Calculated properties

| Compound | Theory | Remark | Hf-H bond length within the adsorbate [Å] | Longest C-C bond length within the adsorbate [Å] | Hf-O bond length within the adsorbate [Å] | C-O bond length within the adsorbate [Å] |
|---|---|---|---|---|---|---|
| Hf(cyclo[C(CH2)CHCHCHCH])(CH3O)(MeCp)(CH3) adsorbed on Hf/N-terminated HfN(100) | rev-vdW-DF2 | an adsorbate's ring lies on the surface, and has nearly left its metal | 2.22 | 1.49 | 2.16 | 1.41 |